amorphous InGaZnO4 (a-InGaZnO4), O atom (bonded to 1 In, 1 Ga and 1 Zn; to 1 In, 1 Ga and 2 Zn without the defect; 2.83 Å from the defect) at an O vacancy (charge +2; the missing O was bonded to 3 In and 1 Zn; nearest metals In at 2.2 Å, In at 2.4 Å, Zn at 2.5 Å, In at 2.5 Å and Zn at 3.1 Å) / DFT-r2SCAN (remark: such values missed their lab check; a learned potential made the glass) / NQCC C_Q for ¹⁷O: 4.65 MHz / quadrupole asymmetry parameter η: 0.27